First-principles data

formula	symmetry	functional	CBM effective mass [m₀]
Pb3O2(CO3)	Pnma	r²SCAN+rVV10	0.67